Simulation summary

According to MACE-MPA-0 (machine-learned potential), tetragonal Ta$_3$Mo$_3$N$_4$ (P4mm, tetragonal) (applied [001]–[110] shear of +6.75%) has a strain energy per atom of 10.69 meV/atom and a shear stress of 4.438 GPa.

At the EAM (force field) level, orthorhombic WMo (Cmmm, orthorhombic) ((100)-plane biaxial strain: +1%) shows a strain energy per atom of 5.296 meV/atom and an avg. in-plane stress (+ = tension) of 5.299 GPa.

According to GGA-PBEsol, orthorhombic lanthanum dititanate (Cmc2$_1$, orthorhombic) ((001)-plane biaxial strain: +3%, cell clamped out of plane) has a strain energy per atom of 22.49 meV/atom and an avg. in-plane stress (+ = tension) of 8.971 GPa.

According to MACE-MPA-0 (machine-learned potential), cubic barium zirconate (under uniaxial strain of -2% in the [111] direction) has a strain energy per atom of 3.896 meV/atom and a stress along the uniaxial loading direction (positive for tension) of -4.071 GPa.